Computed values

PBE0-D3(BJ)/SMD//B3LYP-D4 run on wet-etch step in which H₃PO₄ in water breaks the Si-O bond of the SiO₂ cluster model Si(OH)₂F-OSi(OH)₃, extra explicit waters: 6, etchant: 1 M, mechanism: associative, path: alternative to the lowest found (remark: this method missed its lab check) finished: Gibbs free energy barrier at 25 °C (largest rise from the reactants or any preceding minimum) = 56.3 kJ/mol
TASK on r²SCAN geometries run on BP (F-43m) with Ge on 6.25% of the B sites (2.7×10²¹ cm⁻³), periodic array of neutral dopants, at the undoped r2SCAN lattice, no spin-orbit coupling (remark: not checked against measurements) finished: doping-induced energy shift of the bottom level of the split CB edge manifold = -0.248 eV, spectral weight carried by the lowest level arising from the conduction-band-edge splitting = 91 %, shift of the second-lowest split CBM level upon doping = 0.567 eV, spectral weight of the second-lowest level of the split conduction band edge = 7 %
LAK on r²SCAN geometries run on amorphous InZnO_x (In/Zn = 1/3), O atom (bonded to 2 In and 2 Zn; 3.86 Å from the defect) at an O vacancy (charge +2; the missing O was bonded to 1 In and 3 Zn; nearest metals Zn at 2.1 Å, Zn at 2.1 Å, In at 2.5 Å, Zn at 2.8 Å and In at 3.3 Å) (remark: such values missed their lab check; a learned potential made the glass) finished: C_Q (e²qQ/h) of ¹⁷O = 0.88 MHz
LAK with a full core hole on r²SCAN geometries run on amorphous indium gallium zinc oxide with an atomic ratio of In:Ga:Zn = 2:1:3, O atom (neighbours Zn at 1.88 Å (which has 3 O), In at 2.07 Å (5 O), In at 2.15 Å (5 O), Zn at 2.22 Å (5 O)), non-defective cell, melt-quench realization 3, spectrum broadened by 1 eV, photon energies calibrated using the experimental ZnO peak (remark: such values missed their lab check; a learned potential made the glass) finished: oxygen K-edge photoabsorption onset (defined by σ reaching 0.25 Mb) = 531.79 eV, center of mass of the O K-edge XAS spectrum between 528 and 548 eV = 538.55 eV, photon energy of the 1st of 2 absorption maxima at the oxygen K edge = 533.4 eV, hν at the 2nd of 2 O K-edge absorption maxima = 542.8 eV
r²SCAN on r²SCAN+rVV10 geometries run on Si(111) with a full monolayer of Cl, one bound to each top Si atom, F atom (bonded to Si of the surface; F-surface Si 1.60 Å) of reacted F2 (split into 2 × F (on Si)), adsorption density 0.87 nm⁻² (remark: other products may be lower) finished: ground-state Bader charge of F = -0.84 e, q_Bader(F) with the core hole (hole charge included) = -0.05 e, extra electrons in the adsorbate's Bader volumes with the core hole relative to the ground state (overestimate of charge transfer) = 0.21
RPBE on rescaled r²SCAN geometries run on Cu (copper) in Fm-3m, cleavage along a (100) plane doped with Ge at Cu sites, 3.92 Ge atoms/nm² (1 per 4 primitive surface cells), charge-neutral supercell, cleaved between atomic layers 1.79 Å apart (remark: not checked against measurements) finished: change in work of separation per Ge solute atom vs. the undoped crystal, without surface relaxation = -0.54 eV, ideal cleavage strength (rigid separation, estimated at the opening where the r2SCAN stress peaks) = 16.3 GPa, relative change in peak traction compared with the pure crystal, estimated at the r2SCAN peak opening = -10.8 %
one-shot HSE06 on r²SCAN+rVV10 orbitals and geometries run on unsupported 8-cation-layer (101) slab cleaved from ferroelectric o-HfO₂ (Pca21), polar axis along c, 3 H₂O adsorbed on each surface per 36 Å² cell (remark: not checked against measurements; it may have no barrier to the lower form; sensitive to the arrangement of H; only metastable; the k-mesh can miss a band edge) finished: ionisation potential at the positive polar surface = 4.82 eV, calculated band gap (counting any surface states) = 4.2 eV
ωB97M-V/SMD//B3LYP-D4 run on the aqueous cleavage of the Si-N bond of Si(OSiH3)2(NH2)-NHSiH3 (a cluster model of silicon oxynitride) by H2F3⁻, 3 further explicit waters, etchant at 1 mol/L, a second alternative to the lowest path found, associative path (remark: this method missed its lab check; ωB97M-V's Si-N barriers are far below those from measured etch rates) finished: Gibbs free energy barrier at 25 °C (largest rise from the reactants or any preceding minimum) = 50.8 kJ/mol
HSE06 ΔSCF on r²SCAN+rVV10 geometries run on OH-terminated amorphous Al₂O₃ (7.2 OH nm⁻²), surface O atom (bonded to H and Al, and to Ta of the adsorbate; donating an H bond to O; 0.6 Å below the adsorbate-free surface's top heavy atom) beside intact adsorbed Ta(NMe2)5, adsorption density 0.45 nm⁻² (remark: its lab check passed, but had no case like this; one small patch, and a learned potential made the glass; the surface is metastable, as it has a lower form; partly dissociated, with a bond stretched by over 18%; at best metastable, as a reacted form is lower; a bond of the surface opens) finished: E_B(O 1s) (adsorbate-free surface E_vac = 0, calibrated to one experimental line) = 536.52 eV, O 1s core-level shift with respect to the substrate line = 0.53 eV
rev-vdW-DF2 run on clean Al(111), ordered monolayer of the amine C6H7N (R-NH2 → RNH2*, R = phenyl), coverage 4.15 molecules nm⁻², 2 per surface cell (remark: not checked against measurements; a thicker slab binds a little more weakly; not every molecule is bonded to the surface) finished: reaction energy per molecule relative to the uncoated surface and gas-phase molecules (negative = favorable) = -0.90 eV, ΔE_rxn per unit area (vs uncoated surface + gas, negative if exothermic) = -3.7 eV/nm²
transition-state theory with Eckart tunneling on r²SCAN-D4//ωB97X-D3(BJ) run on abstraction reaction RuH₂(PF₃)₄ + H → RuH(PF₃)₄ + H₂ in the gas phase (remark: not checked against measurements) finished: log10 k_HPL at 100 °C (k in cm³/molecule/s) = -9.0, log10 k_HPL at 200 °C (k in cm³/molecule/s) = -9.2, log10 k_HPL at 300 °C (k in cm³/molecule/s) = -9.3, log10 k_HPL at 400 °C (k in cm³/molecule/s) = -9.4
LAK on r²SCAN geometries run on amorphous GaZnO_x (Ga/Zn = 2/1), O atom (bonded to 3 Ga; 2.83 Å from the defect) at an O vacancy (charge 0; the missing O was bonded to 2 Ga and 1 Zn; nearest metals Zn at 1.5 Å, Ga at 1.6 Å, Ga at 1.8 Å, Ga at 3.1 Å and Ga at 3.3 Å) (remark: such values missed their lab check; a learned potential made the glass) finished: C_Q (e²qQ/h) of ¹⁷O = 5.08 MHz
r²SCAN+rVV10 run on Co(0001) with 1.2 F per nm² on its terrace, etch step *CoF + *F → CoF2(g) (the Co is an adatom, and takes F from the terrace), 0.84 nm² cell (remark: not checked against measurements; the initial surface has a lower form; the open-shell product is less sure) finished: reaction energy to the separated products = 2.77 eV
rev-vdW-DF2 with spin-orbit coupling run on a parallel bilayer of GaS in AbbA BccB stacking, under a vertical pressure of 4 GPa, sites lettered from the bottom, anions in capitals (remark: not checked against measurements) finished: valence band maximum at 0.17 of the way from Γ to M relative to the upper vacuum level = -5.907 eV, fraction of the VBM state localized on layer 1 from the bottom = 49 %, fraction of the VBM state localized on layer 2 from the bottom = 51 %, M-point conduction-band minimum (CBM) measured from the upper-surface vacuum level = -4.117 eV, contribution of layer 1 from the bottom to the conduction band minimum = 51 %, contribution of layer 2 from the bottom to the conduction band minimum = 49 %
DFT-PBEsol run on AlAs (aluminum arsenide) in F-43m, compression ∥ [100], all other σ_ij = 0 finished: true compressive stress at 12% compression = 5.79 GPa, true compressive stress at 14% compression = 6.29 GPa, true compressive stress at 16% compression = 6.67 GPa, true compressive stress at 18% compression = 6.89 GPa, true compressive stress at 20% compression = 6.98 GPa, true compressive stress at 22% compression = 6.94 GPa
RPBE run on Ru_6/θ-TaN(0001) with 1 ML NH occupying the next N sites, minimum-energy configuration found, non-reacted with the surface (remark: the same calculation in r2SCAN+rVV10 missed its lab check; the intact adatom is only metastable; rests on an intact structure that is metastable against reacting with the surface; an idealized termination) finished: energy per atom to break the cluster up completely into isolated adatoms on the surface = 1.66 eV